Computed values

crystal  system  theory  remark  thermochemical threshold energy at 0 K [eV]
gas-phase dissociative ionization e⁻ + GeH2(NMe2)2 → GeH(NMe2)2⁺ + H + 2 e⁻  -  PBE0-D3(BJ)//ωB97X-D3(BJ)  not checked against measurements  9.13
gas-phase dissociative electron attachment e⁻ + Ta(OMe)3 → Ta(OMe)2⁻ + OCH3  -  B2GP-PLYP-D3(BJ)//ωB97X-D3(BJ)  not checked against measurements; a ground state's spin is unsure; spin-contaminated  4.65
gas-phase ion-pair formation e⁻ + SiF3(OtBu) → SiF2(OtBu)⁺ + F⁻ + e⁻  -  PBE0-D3(BJ)//ωB97X-D3(BJ)  not checked against measurements  11.08
the gas-phase ion-pair formation e⁻ + SiF2(NEtMe) → SiF2⁻ + NEtMe⁺ (rearranged) + e⁻  -  ωB97M-V//ωB97X-D3(BJ)  not checked against measurements  6.82
the gas-phase dissociative ionization e⁻ + BFBr2 → BBr2⁺ + F + 2 e⁻  -  ωB97M-V//ωB97X-D3(BJ)  not checked against measurements  14.12
dissociative electron attachment to gas-phase ClO$_3$F yielding O⁻ and ClO$_2$F  -  PBE0-D3(BJ)//ωB97X-D3(BJ)  not checked against measurements  0.87
fragmentation of gaseous Zr(OH)$_4$ into Zr(OH)$_3$ and OH⁻ upon electron capture  -  B2GP-PLYP-D3(BJ)//ωB97X-D3(BJ)  not checked against measurements  3.66
gas-phase ion-pair formation e⁻ + Mo(CO)5(CNMe) → Mo(CO)4(CNMe)⁻ + CO⁺ + e⁻  CNMe: methyl isocyanide  PBE0-D3(BJ)//ωB97X-D3(BJ)  not checked against measurements  14.21
the gas-phase dissociative electron attachment e⁻ + SnMe3(NH2) → SnMe3 + NH2⁻  -  PBE0-D3(BJ)//ωB97X-D3(BJ)  not checked against measurements  2.64
dissociative ionization of gaseous Fe(CO)$_4$(OH$_2$) by electron impact to give Fe(CO)$_3$(OH$_2$) + CO⁺ + 2 e⁻  -  r2SCAN-D4//ωB97X-D3(BJ)  not checked against measurements; the double hybrid and the other functionals disagree  15.15
the gas-phase dissociative ionization e⁻ + TiCl(NH2)2 → TiCl(NH2)⁺ + NH2 + 2 e⁻  -  B2GP-PLYP-D3(BJ)//ωB97X-D3(BJ)  not checked against measurements  11.18
the gas-phase dissociative electron attachment e⁻ + c-C3F6 → C3F5⁻ (SMILES F[C]1C(F)(F)C1(F)F) + F  parent molecule: hexafluorocyclopropane  PBE0-D3(BJ)//ωB97X-D3(BJ)  not checked against measurements  2.21